Simulation summary

According to hybrid DFT (HSE06), BaI2 in R3m has a calculated smallest direct gap of 4.21 eV. At the HSE06+D3 level, hexagonal scandium bromide in P6$_{3}$/mmc shows a magnetic moment per atom of 0.00 μ_B/atom. According to full matrix elements in PBEsol, on HSE06's bands, zinc-blende ZnS in F-43m has a μ$_{p}$ (full-matrix-element calculation) of 48 cm²/(V s). At the r2SCAN+rVV10 level, orthorhombic K$_{2}$Pd$_{3}$Te$_{4}$ in Fmmm shows a magnetic moment per atom of 0.00 μ_B/atom.